Simulation summary

SrMg5In6, (010) film, about 7 Å thick ({110} on the underlying tetragonal axes), with Ga for the outermost In by PBEsol → mean distance to the nearest neighbour 3.041 Å, height between the outermost atoms 4.745 Å, distance from a replaced site to the nearest atom of the rest of the film 2.877 Å